compound	case	method	remark	A_iso(⁹³Nb) [MHz]
m-HfO2	complex of a H interstitial and a Nb substitutional on Hf, charge -1, spin 1/2, about C1 symmetry, nucleus: Nb with 1 H at 1.76 Å and 7 O at 2.08 to 2.32 Å, part of the defect and with the most spin	HSE	transition-metal guests' couplings missed their lab check; much of the isotropic part may be the PAW potential's error; the PAW potential put a test molecule's isotropic part far off; the orbital term is left out, and may be large	-316